Calculated properties

BaTa5O8 (P4/m); r2SCAN; incompressibility 199 GPa
MnSe2O5 (C2/c); r2SCAN+U; incompressibility 44 GPa
C18H34CoN4O14 (P-1); r2SCAN+rVV10; incompressibility 18 GPa
Hf2MnFe (Fm-3m); r2SCAN; incompressibility 93 GPa